Within transition-state theory on optB88-vdW//r²SCAN+rVV10, RuO4 adsorbed on a full inhibitor layer of octylphosphonic acid (bound by OctPO3H2 + OH* → PC8H18O3* + H2O; 4.1 per nm²), less one molecule per cell, on amorphous SiO2 with 4.1×10¹⁴ OH/cm² (surface cell area 1.45 nm²) (remark: not checked against measurements; one patch of a glass that a learned potential made; the reference layer relaxed to a lower form; the slab has a lower form; with estimated vibrations) is found to have an Arrhenius Ea for molecular desorption at 250 °C of 0.48 eV, a log10(k_des/s⁻¹) for molecular desorption at 150 °C of 9.7, a log10(k_des/s⁻¹) for molecular desorption at 250 °C of 10.8 and a log10(k_des/s⁻¹) for molecular desorption at 350 °C of 11.5.